First-principles data

| Crystal | Symmetry | Theory | Reflectance (450 nm) [%] | Reflectance (550 nm) [%] | Reflectance (633 nm) [%] | Reflectance (650 nm) [%] |
|---|---|---|---|---|---|---|
| Pd₃La₂Ge | No. 69 | DFT-r2SCAN | 47 | 44 | 50 | 51 |
| ThNiCd | Cmcm | DFT-r2SCAN | 57 | 60 | 60 | 60 |
| Ba3Ag8Zn3 | Immm | DFT-r2SCAN | 64 | 66 | 67 | 67 |
| ZrNaS₂ | No. 166 | DFT-r2SCAN | 26 | 13 | 7 | 7 |
| RhY₂GeSi | No. 12 | DFT-r2SCAN | 44 | 42 | 48 | 48 |
| Al₃Pd₂Ca | No. 63 | DFT-r2SCAN | 46 | 50 | 53 | 54 |
| Cu₂YCaSi₄ | No. 38 | DFT-r2SCAN | 49 | 54 | 53 | 52 |
| LiCo5S8 | F-43m | DFT-r2SCAN | 40 | 37 | 36 | 36 |